Computed values

LAK ΔSCF on r2SCAN geometries run on W(001)/orthorhombic Hf₀.₅Zr₀.₅O₂/W(001) stack with 6.0 extra O atoms per nm², O atom (bonded to 2 Zr at 2.02 to 2.04 Å and 1 W at 2.17 Å; 2.7 Å from the defect's centre; 2.1 Å into the orthorhombic Hf0.5Zr0.5O2 from the electrode's outer plane that the polarization points towards) at Cl on O's site (1.5 Å into the orthorhombic Hf0.5Zr0.5O2 from the electrode's outer plane that the polarization points towards) in a stack (remark: atoms' shifts narrowly missed their lab check; one small model of the interface; the stack has a lower, rebuilt form; includes a wider rearrangement of the stack; the shift's zero is unsure by a few tenths of an eV) finished: core-level O 1s binding-energy shift (relative to the mean line 3 to 5.5 Å from the metal in the orthorhombic Hf0.5Zr0.5O2 without the defect) = -0.33 eV
PBEsol ΔSCF on r2SCAN geometries run on 4H-SiC in P63mc, O on C's site next to interstitial O, 4H polytype, charge 0, on the C site with 4 Si at 1.89 Å, atom: O with 2 Si at 1.62 Å, part of the defect, the lower in binding energy of 2 such (remark: such values missed their lab check) finished: O 1s binding energy minus that of oxygen substituting for carbon in charge state +2 = -3.11 eV
r2SCAN ΔSCF on HSE06 geometries run on atomistic model 2 of SiO₂ on the (001) surface of silicon, O atom (bonded to 2 Si at 1.61 to 1.65 Å with an angle of 138°; 2.4 Å from the defect's centre; 0.3 Å into the amorphous SiO2 from the interface) at an O vacancy with added H (charge 0; spin moment 1 μB; 1.1 Å into the Si from the interface) in a stack (remark: atoms' shifts narrowly missed their lab check; one small model of the interface; the mean of any spin-split line; the passivant doesn't stay bonded at the defect) finished: defect-induced shift in the O 1s binding energy of the same atom = -0.08 eV
HSE06 ΔSCF on r2SCAN geometries run on β-trisilicon tetranitride, magnesium-for-silicon substitution neighboring an oxygen-for-nitrogen substitution, charge -1, on the N site with 3 Si at 1.73 Å, atom: O with 2 Si at 1.68 to 1.69 Å and 1 Mg at 1.98 Å, part of the defect (remark: such values missed their lab check) finished: O 1s binding energy minus that of oxygen substituting for nitrogen in charge state +1 = -1.97 eV
r2SCAN ΔSCF run on antiferrodistortive strontium titanium trioxide, strontium vacancy, charge -2, atom: O with 2 Ti at 1.91 to 1.95 Å and 3 Sr at 2.61 to 2.78 Å, 2.9 Å from the defect (remark: such values missed their lab check) finished: O 1s binding energy shift with respect to the corresponding site in the pristine bulk = 0.08 eV, O 1s BE shift referenced to the mean over O sites in the pristine host = 0.07 eV, initial-state contribution to the O 1s core-level shift relative to the same site in the perfect crystal = 0.08 eV, final-state term of the O 1s CLS (referenced to the equivalent site in the defect-free bulk) = 0.00 eV
HSE06 ΔSCF run on a-Al₂O₃-coated a-InGa₃Zn₂O₈, O atom (bonded to 1 Al at 1.81 Å, 1 Ga at 1.89 Å and 1 Zn at 1.95 Å; 3.0 Å from the defect's centre; 0.2 Å into the amorphous InGa3Zn2O8 from the interface) at interstitial H (charge +1; 0.7 Å into the amorphous InGa3Zn2O8 from the interface) in a stack (remark: atoms' shifts narrowly missed their lab check; one small model of the interface; includes a wider rearrangement of the stack) finished: defect-induced shift in the O 1s binding energy of the same atom = 1.57 eV
LAK ΔSCF on r2SCAN geometries run on In-Ga-Zn oxide (amorphous, 5:1:3 metal atomic ratio), O atom (of a hydroxyl; neighbours In at 2.17 Å (which has 6 O), In at 2.24 Å (6 O), In at 2.34 Å (6 O); H at 0.973 Å; 0.97 Å from the defect) at an O vacancy holding two H (charge +2; as one H on metal and a hydroxyl; the missing O was bonded to 3 In and 1 Zn; nearest metals In at 2.0 Å, In at 2.5 Å, In at 2.6 Å, Zn at 2.6 Å and In at 3.6 Å) (remark: a learned potential made the glass; without the cell's charged background, about 0.2 eV higher per unit of positive charge) finished: O 1s XPS binding energy shift vs. the mean over O atoms in the defect-free film = 1.81 eV
r2SCAN ΔSCF on HSE06 geometries run on Al₂O₃-covered In₀.₅Ga₀.₅As(110), O atom (bonded to 4 Al at 1.82 to 2.03 Å; 2.8 Å into the amorphous Al2O3 from the interface) in a stack (remark: atoms' shifts narrowly missed their lab check; one small model of the interface; the alloy is an ordered stand-in) finished: ΔBE(O 1s) vs. the amorphous Al₂O₃ interior mean = 0.00 eV
HSE06 ΔSCF on r2SCAN geometries run on hexagonal lanthanum sesquioxide in P3̄m1, trigonal, native oxygen interstitial, charge 0, on the O site with 6 La at 2.73 Å, atom: O with 1 O at 1.46 Å and 4 La at 2.45 to 3.14 Å, part of the defect (remark: such values missed their lab check) finished: O 1s BE shift referenced to the mean over O sites in the pristine host = 2.87 eV
LAK ΔSCF on r2SCAN geometries run on a-InZnO (In:Zn = 2:1), hydroxyl's O at interstitial H (charge -1; with two electrons trapped on metals) (remark: a learned potential made the glass; without the cell's charged background, about 0.2 eV higher per unit of positive charge; most sites may ionize in a larger cell; some sites aren't minima in HSE06; most sites include a lasting rearrangement of the glass; most sites are probably less stable than at charge +1) finished: avg. ΔBE(O 1s) (8 sites, vs. mean O BE of the defect-free film) = 1.11 eV, XPS binding-energy shift of O 1s from the oxygen average in the defect-free film (lowest value among 8 sites) = 0.65 eV, Eb(O 1s, highest of 8 sites) − Eb(O 1s, defect-free film mean) = 1.50 eV
r2SCAN ΔSCF on HSE06 geometries run on HfO₂-covered GaAs(110), O atom (bonded to 4 Hf at 2.15 to 2.33 Å; 1.8 Å into the amorphous HfO2 from the interface) in a stack (remark: atoms' shifts narrowly missed their lab check; one small model of the interface) finished: ΔBE(O 1s) vs. the amorphous HfO₂ interior mean = 0.04 eV
LAK ΔSCF on r2SCAN geometries run on amorphous InGaZnO4, O atom (neighbours In at 2.08 Å (which has 5 O), In at 2.11 Å (5 O), In at 2.14 Å (6 O)), defect-free, quenched sample 4 (remark: not checked against measurements; a learned potential made the glass) finished: O 1s XPS binding energy shift vs. the mean over O atoms in the defect-free film = -0.60 eV
LAK ΔSCF on r2SCAN geometries run on a-InZnO (In:Zn = 5:1), O atom (neighbours In at 2.05 Å (which has 5 O), In at 2.11 Å (6 O), In at 2.12 Å (6 O)), non-defective cell, melt-quench realization 1 (remark: not checked against measurements; a learned potential made the glass) finished: O 1s XPS binding energy shift vs. the mean over O atoms in the defect-free film = -0.09 eV
LAK ΔSCF on r2SCAN geometries run on In-Ga-Zn oxide (amorphous, 4:1:1 metal atomic ratio), O atom (of a hydroxyl; neighbours Ga at 1.96 Å (which has 4 O), In at 2.28 Å (5 O), In at 2.35 Å (5 O); H at 0.972 Å; 0.97 Å from the defect) at interstitial H (charge +1; as a hydroxyl; nearest metals Ga at 2.4 Å, In at 2.7 Å, In at 2.7 Å, Ga at 2.9 Å and Ga at 3.1 Å) (remark: a learned potential made the glass; without the cell's charged background, about 0.2 eV higher per unit of positive charge) finished: O 1s XPS binding energy shift vs. the mean over O atoms in the defect-free film = 2.51 eV
r2SCAN ΔSCF run on amorphous In2O3, O atom (of a hydroxyl; neighbours In at 2.17 Å (which has 6 O), In at 2.37 Å (6 O), In at 2.45 Å (5 O); H at 0.976 Å; 0.98 Å from the defect) at an O vacancy holding two H (charge +2; as one H on metal and a hydroxyl; the missing O was bonded to 4 In; nearest metals In at 2.0 Å, In at 2.3 Å, In at 2.4 Å, In at 3.0 Å and In at 3.7 Å) (remark: a learned potential made the glass; without the cell's charged background, about 0.2 eV higher per unit of positive charge) finished: O 1s XPS binding energy shift vs. the mean over O atoms in the defect-free film = 1.76 eV
r2SCAN ΔSCF on r2SCAN+rVV10 geometries run on uncovered (111) face of rhodium, O atom (bonded to C, and to Rh of the surface) of intact adsorbed acetic acid, adsorbed at a surface density of 1.01 × 10¹⁴ per cm² (remark: not checked against measurements) finished: ΔBE(O 1s) vs. O bonded to C in AcOH(g) (adsorbate-free surface work function Φ added) = -0.87 eV, O 1s CLS in the initial-state approximation, relative to O bonded to C in gas-phase AcOH, after addition of the adsorbate-free slab's work function = 2.20 eV, electronic relaxation part of the work-function-corrected oxygen 1s XPS shift vs. O attached to C in AcOH vapour (Φ of the adsorbate-free surface added) = -3.07 eV
HSE06 ΔSCF on r2SCAN geometries run on wurtzite zinc monoxide in P6₃mc, hexagonal, scandium-for-zinc substitution, charge +1, atom: O with 1 Sc at 2.00 Å and 3 Zn at 2.02 Å, 2.0 Å from the defect (remark: such values missed their lab check) finished: O 1s core-level shift relative to the perfect crystal = 0.75 eV
r2SCAN ΔSCF run on In-Ga-Zn oxide (amorphous, 2:1:3 metal atomic ratio), O atom (neighbours Ga at 1.84 Å (which has 4 O), Zn at 1.95 Å (4 O), In at 2.19 Å (6 O); 3.5 Å from the defect) at an O vacancy holding one H (charge -1; as H on metal; the missing O was bonded to 1 In, 1 Ga and 2 Zn; nearest metals In at 1.9 Å, Ga at 1.9 Å, Zn at 2.4 Å, Zn at 2.4 Å and Zn at 3.4 Å) (remark: not checked against measurements; a learned potential made the glass; it may ionize in a larger cell; metals trap two of the electrons, and in HSE06 such forms are almost never as stable as charge +1; without the cell's charged background, about 0.2 eV higher per unit of positive charge) finished: O 1s XPS binding energy shift vs. the mean over O atoms in the defect-free film = -0.11 eV
HSE06 ΔSCF on r2SCAN geometries run on amorphous Ga-Zn oxide (Ga:Zn = 2:1), O atom (neighbours Ga at 1.86 Å (which has 4 O), Ga at 1.90 Å (5 O), Ga at 2.04 Å (5 O); 3.81 Å from the defect) at an O vacancy (charge 0; the missing O was bonded to 3 Ga; nearest metals Ga at 1.4 Å, Ga at 1.6 Å, Ga at 2.3 Å, Zn at 3.2 Å and Ga at 3.3 Å) (remark: not checked against measurements; a learned potential made the glass) finished: O 1s XPS binding energy shift vs. the mean over O atoms in the defect-free film = -0.10 eV
RPBE ΔSCF on r2SCAN+rVV10 geometries run on bare (001) surface of C54-TiSi₂, O atom (bonded to Si and Ti of the surface; one of 2 alike) of reacted O3 (split into 3 × O (on Si and Ti)), adsorbed at a surface density of 0.64 × 10¹⁴ per cm² (remark: not checked against measurements; the thin slab distorts; the surface is metastable, as it has a lower form; other products may be lower) finished: O 1s binding energy plus the adsorbate-free surface's work function, minus the same level's binding energy for O bonded to O in gas-phase O₃ = -7.74 eV
HSE06 ΔSCF run on HfO₂ on InAs(001) with In termination, O atom (bonded to 3 Hf at 1.94 to 2.09 Å; 5.5 Å into the amorphous HfO2 from the interface) in a stack (remark: atoms' shifts narrowly missed their lab check; one small model of the interface) finished: ΔBE(O 1s) vs. the amorphous HfO₂ interior mean = -0.12 eV
PBEsol ΔSCF on r2SCAN+rVV10 geometries run on α-cristobalite SiO₂(101) surface with 4.9 single silanol groups per nm², O atom (in C8H21HfN2O; bonded to H and Hf; accepting an H bond from O) of the adsorbed product of the step O-Hf(NEt2)3* + H2O → O-Hf(NEt2)2(OH)* + HNEt2 (earlier: Hf(NEt2)4 binds at O-H and loses NEt2 as HNEt2), adsorbed at a surface density of 0.61 × 10¹⁴ per cm² (remark: not checked against measurements; the product may have lower forms) finished: O 1s binding energy shift relative to O bonded to 2 H in gas-phase H₂O = -2.83 eV
r2SCAN ΔSCF on HSE06 geometries run on HfO₂/SiO₂/strained-Si₀.₇₅Ge₀.₂₅(001) stack (Si in-plane lattice parameter), O atom (bonded to 2 Si at 1.65 to 1.66 Å with an angle of 148°; 1.7 Å from the defect's centre; 0.1 Å into the Si0.75Ge0.25 from the Si0.75Ge0.25/SiO2 interface at the channel's upper face) at a Si dangling bond (backed by one Ge, one O and one Si) (charge 0; spin moment 1 μB; 0.6 Å into the Si0.75Ge0.25 from the Si0.75Ge0.25/SiO2 interface at the channel's upper face) in a stack (remark: atoms' shifts narrowly missed their lab check; one small model of the interface; the alloy is an ordered stand-in; the mean of any spin-split line) finished: defect-induced shift in the O 1s binding energy of the same atom = -0.15 eV
r2SCAN ΔSCF run on In-Ga-Zn oxide (amorphous, 10:1:1 metal atomic ratio), O atom (neighbours Ga at 1.93 Å (which has 5 O), In at 2.16 Å (4 O), In at 2.17 Å (3 O), In at 2.36 Å (6 O); 2.34 Å from the defect) at an O vacancy holding one H (charge -1; as H on metal; the missing O was bonded to 3 In; nearest metals In at 2.1 Å, In at 2.2 Å, In at 2.3 Å, In at 2.6 Å and In at 3.6 Å) (remark: not checked against measurements; a learned potential made the glass; it may ionize in a larger cell; metals trap two of the electrons, and in HSE06 such forms are almost never as stable as charge +1; without the cell's charged background, about 0.2 eV higher per unit of positive charge) finished: O 1s XPS binding energy shift vs. the mean over O atoms in the defect-free film = 0.32 eV
r2SCAN ΔSCF on HSE06 geometries run on HfO₂ (monoclinic, (001) orientation) on SiO₂ (amorphous), O atom (bonded to 3 Hf at 2.02 to 2.18 Å; 2.5 Å from the defect's centre; 3.2 Å into the monoclinic HfO2 from the interface) at an O vacancy (charge 0; 1.8 Å into the monoclinic HfO2 from the interface) in a stack (remark: atoms' shifts narrowly missed their lab check; one small model of the interface) finished: O 1s BE shift vs. the mean BE inside defect-free m-HfO₂ = -0.10 eV
LAK ΔSCF on r2SCAN geometries run on a-InGaO (In:Ga = 3:1), O atom (of a hydroxyl; neighbours In at 2.08 Å (which has 6 O), In at 2.17 Å (6 O), In at 2.18 Å (6 O); H at 1.058 Å; 1.06 Å from the defect) at interstitial H (charge -1; as a hydroxyl; nearest metals Ga at 2.5 Å, Ga at 2.5 Å, In at 2.5 Å, In at 2.6 Å and In at 2.7 Å) (remark: a learned potential made the glass; metals trap two of the electrons, and in HSE06 such forms are almost never as stable as charge +1; without the cell's charged background, about 0.2 eV higher per unit of positive charge) finished: O 1s XPS binding energy shift vs. the mean over O atoms in the defect-free film = 0.82 eV
r2SCAN ΔSCF on HSE06 geometries run on amorphous Al2O3 on amorphous InGaZn4O7, O atom (bonded to 3 Al at 1.77 to 1.92 Å; 5.0 Å into the amorphous Al2O3 from the interface) in a stack (remark: atoms' shifts narrowly missed their lab check; one small model of the interface; includes this model's interface dipole) finished: ΔBE(O 1s) vs. the amorphous InGaZn₄O₇ interior mean = 0.19 eV
RPBE ΔSCF on r2SCAN+rVV10 geometries run on uncovered (110) face of molybdenum, O atom (bonded to C, and to 2 Mo of the surface) of intact adsorbed butanal, adsorbed at a surface density of 0.89 × 10¹⁴ per cm² (remark: not checked against measurements) finished: core-level O 1s binding-energy shift (relative to O bonded to C in gaseous butanal, after adding the adsorbate-free surface's work function) = -2.46 eV
r2SCAN ΔSCF run on cubic yttrium sesquioxide, oxygen–yttrium divacancy, charge -1, on the Y site with 6 O at 2.25 to 2.33 Å, atom: O with 3 Y at 2.12 to 2.21 Å, 2.6 Å from the defect (remark: such values missed their lab check) finished: O 1s core-level shift relative to the perfect crystal = -1.10 eV, initial-state contribution to the O 1s core-level shift relative to the perfect crystal = -1.12 eV, core-hole screening component of the oxygen 1s XPS chemical shift vs. the defect-free crystal = 0.02 eV
r2SCAN ΔSCF run on α-aluminum(III) oxide in R3̄c, rhombohedral, gold-for-aluminum substitution, charge +2, atom: O with 3 Al at 1.88 to 2.01 Å and 1 Au at 1.98 Å, 2.0 Å from the defect (remark: such values missed their lab check; less sure, as charge may have moved towards the hole) finished: O 1s core-level shift relative to the perfect crystal = 1.28 eV, core-hole screening component of the oxygen 1s XPS chemical shift vs. the defect-free crystal = -1.02 eV
PBEsol ΔSCF on HSE06 geometries run on a-Al₂O₃-coated a-In₃GaZn₂O₈, O atom (bonded to 3 Al at 1.74 to 1.79 Å; 2.3 Å from the defect's centre; 5.2 Å into the amorphous Al2O3 from the interface) at an O vacancy (charge 0; 4.2 Å into the amorphous Al2O3 from the interface) in a stack (remark: atoms' shifts narrowly missed their lab check; one small model of the interface) finished: defect-induced shift in the O 1s binding energy of the same atom = -0.12 eV, initial-state part of the defect-induced O 1s BE shift (same atom, with vs. without the defect) = 0.23 eV, final-state (screening) contribution to the O 1s binding energy shift relative to the same atom in the defect-free structure = -0.35 eV
r2SCAN ΔSCF run on amorphous In-Ga-Zn oxide (In:Ga:Zn = 2:3:1), O atom (neighbours Ga at 1.90 Å (which has 5 O), In at 2.16 Å (5 O), In at 2.17 Å (6 O); 3.92 Å from the defect) at an O vacancy (charge 0; the missing O was bonded to 1 In and 2 Ga; nearest metals Ga at 1.4 Å, Ga at 1.7 Å, In at 2.3 Å, Ga at 3.5 Å and Zn at 3.6 Å) (remark: not checked against measurements; a learned potential made the glass) finished: O 1s XPS binding energy shift vs. the mean over O atoms in the defect-free film = -0.39 eV